Computed values

Q: What does PBEsol give for TiSi3C4 in P-4m2 (remark: doubtful)?
A: The static dielectric constant is 15.

Q: What does PBEsol give for Ag2Gd3Ni in No. 123?
A: The formation energy is -0.3 eV/atom.

Q: What does MACE-MPA-0 (machine-learned potential) give for Ga3AlP2Sb2 in Pmm2?
A: The elastic Debye temperature is 306.1 K.

Task: estimate the HSE06 result for HfNb2Pt in No. 131 (cell parameters taken from TiNb2Pt).
Answer: calculated band gap 0.0 eV

Task: estimate the r2SCAN result for ordered Hf0.75Ti0.25RhBi in No. 215.
Answer: volume 21 Å³/atom

Task: estimate the LDA result for MoPd in Pmma.
Answer: formation energy -0.1 eV/atom

Q: What does DD-PBE0 give for spinel CdAl2O4 in Fd-3m (+4.5% shear strain between [110] and [001])?
A: The calculated smallest direct gap is 5.401 eV.

Task: estimate the PBEsol result for GeNi2 in No. 189.
Answer: resistivity from phonons at 300 K (in the basal plane) 15.81 μΩ cm, resistivity from phonons at 300 K (along c) 11.11 μΩ cm, electron-phonon coupling constant λ 0.207 and electrons' mean free path at 300 K 12.11 nm

Q: What does SCAN give for AuCa2N in No. 160?
A: The calculated band gap is 0.9 eV.

Q: What does r2SCAN+rVV10 give for Co2Ni2Ga3Hg in Fmmm?
A: The magnetic moment is 0.3 μB/atom.

Q: What does PET-MAD-S 1.6 (machine-learned potential) give for Cd2SSe2Sn in No. 156?
A: The elastic constant C44 is 30.07 GPa, the Poisson's ratio (Hill average) is 0.311, the longitudinal speed of sound in a polycrystal is 3.954 km/s, the transverse speed of sound in a polycrystal is 2.069 km/s and the elastic Debye temperature is 240.9 K.

Q: What does r2SCAN+D3(BJ) give for NbPt2S2Se4 in No. 156?
A: The lowest optical phonon at the zone centre (negative if imaginary) is 20.67 cm⁻¹.